Simulation summary

Compound & Symmetry & Case & Functional & Result \\
\hline
Cd6Se2TeS3 & P1, #1 & - & Stillinger-Weber (force field) & bulk modulus 55 GPa \\
Ag2ZrCl6 & R-3, #148 & (0001) biaxial strain, ε = -1% & HSE06+D3(BJ) & calculated band gap 4.03 eV \\